Computed values

According to PET-MAD-S 1.6 (machine-learned potential), SrAuZn2Sn [Imm2] has a lowest q = 0 optical phonon frequency ν_opt (minus sign if imaginary) of 58.12 1/cm.
According to HSE06+D3(BJ), CdHg3O4 [Pm] (-1% biaxial strain in the (010) plane) has a lowest q = 0 optical phonon frequency ν_opt (minus sign if imaginary) of -66.38 1/cm.
At the PET-OMAD-S (machine-learned potential) level, In3Al4Sb7 [R3m] shows a lowest q = 0 optical phonon frequency ν_opt (minus sign if imaginary) of 23.73 1/cm, an average lattice thermal conductivity at 300 K of 10.44 W/m·K, a κL perpendicular to c at 300 K of 11.69 W/m·K, a κL,c(300 K) of 7.933 W/m·K and a direction-averaged lattice contribution to the thermal conductivity at 300 K with every element isotopically pure of 10.53 W/m·K.
At the DFT (PBEsol) level, Cs4Na2Li2TeSe3 [Fmm2] shows a lowest q = 0 optical phonon frequency ν_opt (minus sign if imaginary) of 41.33 1/cm.
At the hybrid DFT (HSE06) level, LaRu2Ge2 [I4/mmm] (constrained to the LaCo2Ge2 lattice) shows a lowest q = 0 optical phonon frequency ν_opt (minus sign if imaginary) of 124.5 1/cm.
At the PET-MAD-S 1.6 (machine-learned potential) level, CdHg3Zn2Te6 [P3m1] shows a lowest q = 0 optical phonon frequency ν_opt (minus sign if imaginary) of 16.36 1/cm, an average lattice thermal conductivity at 300 K of 1.294 W/m·K, a κL perpendicular to c at 300 K of 1.432 W/m·K, a κL,c(300 K) of 1.019 W/m·K and a direction-averaged lattice contribution to the thermal conductivity at 300 K with every element isotopically pure of 1.305 W/m·K.
According to N12, B3GaN4 [P3m1] has a lowest q = 0 optical phonon frequency ν_opt (minus sign if imaginary) of 161.1 1/cm.
At the MACE-MPA-0 (machine-learned potential) level, YPt [P63/mmc] shows a lowest q = 0 optical phonon frequency ν_opt (minus sign if imaginary) of 86.85 1/cm.
At the DFT (r2SCAN) level, FePdAl2 [P4/mmm] shows a lowest q = 0 optical phonon frequency ν_opt (minus sign if imaginary) of 148.7 1/cm.
At the hybrid DFT (HSE06) level, SnTiGe2Te2 [P4mm] (+1.2% uniaxial strain along [001]) shows a lowest q = 0 optical phonon frequency ν_opt (minus sign if imaginary) of 29.57 1/cm.
According to PET-OMAD-S (machine-learned potential), In5Ga2Sb7 [I-4m2] has a lowest q = 0 optical phonon frequency ν_opt (minus sign if imaginary) of 29.48 1/cm.
At the r²SCAN+D3(BJ) level, HfTiSe3Te [P3m1] shows a lowest q = 0 optical phonon frequency ν_opt (minus sign if imaginary) of 25.20 1/cm.
According to DFT (r2SCAN), Hg4S3Te [P3m1] has a lowest q = 0 optical phonon frequency ν_opt (minus sign if imaginary) of 12.57 1/cm.
According to rigid-ion Morse (force field), MgGe2O5 [Cmcm] has a lowest q = 0 optical phonon frequency ν_opt (minus sign if imaginary) of 104.4 1/cm.
According to hybrid DFT (HSE06), Cu3Al [I4/mmm] has a lowest q = 0 optical phonon frequency ν_opt (minus sign if imaginary) of 141.5 1/cm.
At the DFT (PBEsol) level, Ga4NAs2P [P3m1] shows a lowest q = 0 optical phonon frequency ν_opt (minus sign if imaginary) of 46.95 1/cm.
According to PET-MAD-S 1.6 (machine-learned potential), InBPAs [Pmm2] has a lowest q = 0 optical phonon frequency ν_opt (minus sign if imaginary) of 106.9 1/cm.
According to PET-MAD-S 1.6 (machine-learned potential), Mg2Cd3SSe4 [R3m] has a lowest q = 0 optical phonon frequency ν_opt (minus sign if imaginary) of 26.62 1/cm.
At the SOGGA level, Mg2WRh3 [P4/mmm] shows a lowest q = 0 optical phonon frequency ν_opt (minus sign if imaginary) of 94.90 1/cm.
At the DFT (PBEsol) level, In3B2As5 [R3m] shows a lowest q = 0 optical phonon frequency ν_opt (minus sign if imaginary) of 28.22 1/cm.
According to hybrid DFT (HSE06), Cd2SnGeN4 [I-4] has a lowest q = 0 optical phonon frequency ν_opt (minus sign if imaginary) of 115.3 1/cm.
According to PBEsol+D3(BJ), MgHgS2 [R3m] has a lowest q = 0 optical phonon frequency ν_opt (minus sign if imaginary) of 42.38 1/cm.
According to DFT (PBEsol), CaBePH [P3m1] has a lowest q = 0 optical phonon frequency ν_opt (minus sign if imaginary) of 228.7 1/cm.
According to PET-MAD-S 1.6 (machine-learned potential), Na2PdH6 [Fm-3m] has a lowest q = 0 optical phonon frequency ν_opt (minus sign if imaginary) of 163.0 1/cm.
At the DFT (PBEsol) level, NbPd3Zn2 [P4/mmm] shows a lowest q = 0 optical phonon frequency ν_opt (minus sign if imaginary) of 87.39 1/cm, a phonon contribution to the basal-plane electrical resistivity at 300 K of 13.49 micro-ohm cm, a c-axis ρe-ph at 300 K of 13.29 micro-ohm cm, an electron-phonon mass enhancement parameter λ of 0.320 and an electronic MFP λe (T = 300 K) of 10.92 nm.
At the DFT (PBEsol) level, Mg2Zn2STe3 [Pmm2] (+3% uniaxial strain along [100]) shows a lowest q = 0 optical phonon frequency ν_opt (minus sign if imaginary) of 45.81 1/cm.
At the WC level, delafossite AgInO2 [R-3m] (-2% [11-20] uniaxial strain) shows a lowest q = 0 optical phonon frequency ν_opt (minus sign if imaginary) of 72.57 1/cm.
At the DFT (r2SCAN) level, Cs3Au2Br [Immm] (P = 3 GPa) shows a lowest q = 0 optical phonon frequency ν_opt (minus sign if imaginary) of 14.66 1/cm.
At the DFT (PBEsol) level, TaCo2P2 [P-3m1] shows a lowest q = 0 optical phonon frequency ν_opt (minus sign if imaginary) of 148.2 1/cm.
At the PET-OMat-S (machine-learned potential) level, VSi2C3 [P3m1] shows a lowest q = 0 optical phonon frequency ν_opt (minus sign if imaginary) of 134.9 1/cm.
At the DFT (PBEsol) level, beta-BaZrF6 ((001) plane strained biaxially by +3%, remaining dimensions unchanged) shows a lowest q = 0 optical phonon frequency ν_opt (minus sign if imaginary) of 61.19 1/cm.
According to DFT (PBEsol), BaRh2GeAs [I4mm] (biaxially strained by +1.5% in the (001) plane) has a lowest q = 0 optical phonon frequency ν_opt (minus sign if imaginary) of 83.33 1/cm.